- Sr3SnS4 in R3m: PBEsol-1/2 Eg^dir − Eg (PBEsol-1/2) 0.00 eV